Calculated properties

Co2MnGd2 (space group Immm, No. 71); LDA+U; DOS near E_F (about ±0.2 eV): 1.169 states/eV per atom; spin polarization near E_F: 22.89 %; maximum local spin moment: 7.033 μ_B
barium aluminum niobate (Ba2AlNbO6) (space group P4/mmm, No. 123); vdW-DF; computed E_g: 0.46 eV
RuTaLiGe (space group F-43m, No. 216); DFT (PBEsol); bulk modulus: 191 GPa
SnInTlHgI4 (space group Cm, No. 8); hybrid DFT (HSE06); electron band mass: 0.32 m_0
MgInCu3Ag (space group R3m); r2SCAN-L; volume: 15.8 Å³ per atom
Cd3S2Se (space group Immm, No. 71); DFT-LDA; volume: 20.3 Å³ per atom
CoSrO6Cl (space group P312, No. 149); PET-OMat-S (machine-learned potential); softest optical mode frequency at q = 0 (negative if unstable): 108.0 1/cm
PtLa2Si3 (space group Imm2, No. 44); BLYP (remark: doubtful: it includes the strain energy of another functional's geometry); ΔE_f: -0.84 eV/atom
Co2TaSb2 (space group P-3m1, No. 164); MS0; DOS near E_F (about ±0.2 eV): 0.765 states/eV per atom
PtPd2Cu (space group Cmmm); DFT (r2SCAN); computed E_g: 0.00 eV
Al2RaBr6 (space group R3, No. 146); rVV10; highest zone-center phonon frequency of the computed cell: 437.1 1/cm
Cs2Li3At5 (space group C2/m), +2.4% biaxial strain in the (100) plane; hybrid DFT (HSE06) (remark: without LO-TO splitting); highest Γ-point phonon frequency: 277 1/cm
TiCuAl6 (space group Fm-3m); PET-OMAD-S (machine-learned potential); Voigt–Reuss–Hill shear modulus: 44.70 GPa; Hill Young's modulus E_H: 112.2 GPa; single-crystal elastic constant C11: 125.6 GPa; single-crystal elastic constant C12: 51.58 GPa; single-crystal elastic constant C44: 50.68 GPa; ν_VRH: 0.255
GaAgPtPd (space group I4/mmm, No. 139); DFT (r2SCAN); softest optical mode frequency at q = 0 (negative if unstable): 78.37 1/cm
Ca4AsSbO (space group I4mm, No. 107), -0.8% (100) biaxial strain; DFT (r2SCAN); ΔE vs. the undeformed cell: 1.161 meV atom⁻¹; direction-averaged in-plane stress σ_ip (positive for tension): -0.976 GPa
ordered LiCl0.75Br0.25 (space group Pm-3m, No. 221), +2.4% equibiaxial strain in (001), other strain components zero; WC; softest optical mode frequency at q = 0 (negative if unstable): 87.03 1/cm
VFe4AlSi2 (space group R-3m), -0.75% biaxial strain in the (10-10) plane; DFT (PBEsol); volume: 10.5 Å³ per atom
Heusler NbCo2Al (space group Fm-3m); r2SCAN+rVV10; net magnetic moment μ: 0.50 μ_B/atom; vs measured: saturation moment per atom = 0.338 μB (at 4.2 or 5 K)
MgCaY2Cs2Se6 (space group Amm2, No. 38); DFT (r2SCAN); electron band mass: 0.83 m_0
ordered PbS0.8Te0.2 (space group R-3m, No. 166), +2% (11-20) biaxial strain; PBE0; computed minimum direct band gap: 1.521 eV; ΔE vs. the undeformed cell: 6.701 meV atom⁻¹; direction-averaged in-plane stress σ_ip (positive for tension): 1.853 GPa
gallium(III) antimonide (GaSb) (space group R-3m, No. 166), uniaxially strained by -2% along [0001]; BEEF-vdW; DOS near E_F (about ±0.2 eV): 0.058 states/eV per atom; ΔE vs. the undeformed cell: 3.308 meV atom⁻¹; uniaxial stress σ (positive in tension): -1.638 GPa
CdNaKTe2 (space group I-4m2, No. 119); MS2; computed E_g: 1.34 eV
CuAu (space group I41/amd, No. 141); DFT (r2SCAN); in-plane ρλ product: 9.400 10⁻¹⁶ Ω m²; ρλ along the c-axis: 7.408 10⁻¹⁶ Ω m²
lanthanum monogermanide (LaGe) (space group Pnma, No. 62); DFT (PBEsol); ΔE_f: -0.87 eV/atom